DFT results

NbRhAs₂ (space group Pnma), gold substitutional on rhodium, 1 in every 8 substituted
functional: r2SCAN+rVV10
average DOS within approximately ±0.4 eV of the Fermi level: 0.371 states/eV per atom

Mg₉GaSn₂ (space group P4/mmm), aluminum substitutional on tin, 1 in every 8 substituted
functional: DFT (PBEsol)
ΔE_sub: 0.7 eV

Cs₂TcCl₄I₂ (space group I4/mmm), neutral cesium vacancy, cell size N_atoms = 36
functional: DFT (r2SCAN)
mean outward NN displacement Δr around the defect: -0.043 Å
maximum host-atom displacement Δr_max: 0.169 Å

BaFeRhP₂ (space group I4̄m2)
functional: hybrid DFT (HSE06)
average volume per atom: 19 Å^3/atom

Sc₃Mn₂PdGe₃ (space group Amm2)
functional: hybrid DFT (HSE06)
remark: not the ground state
calculated bandgap: 0.0 eV

In2GaP3 (space group P-4m2)
functional: DFT (PBEsol)
average volume per atom: 24 Å^3/atom

Ti₅In₂ (space group C2/m), neutral hydrogen interstitial, 28-atom cell, Ti-rich growth conditions
functional: hybrid DFT (HSE06)
remark: doubtful: it includes the strain energy of another functional's geometry
formation energy: -0.9 eV

Ca₂Pt₃NiGe₄ (space group P4̄m2), neutral germanium vacancy (site 2 of 3), cell size N_atoms = 30
functional: HSEsol
average DOS within approximately ±0.4 eV of the Fermi level: 0.428 states/eV per atom

CaHg₂ (space group P6/mmm)
functional: hybrid DFT (HSE06)
average DOS within approximately ±0.4 eV of the Fermi level: 0.382 states/eV per atom

Ta₂W₃S₁₀ (space group P1)
functional: HISS
average DOS within approximately ±0.4 eV of the Fermi level: 0.214 states/eV per atom

(112̄0) Rb₂LiAlF₆ surface (space group P3̄m1), 11.7 Å thick film
functional: HLE16
electron affinity χ: 1.8 eV

Nb₂CSSe, neutral selenium vacancy in a sheet, cell size N_atoms = 35
functional: DFT (PBEsol)
remark: doubtful
WF: 5.0 eV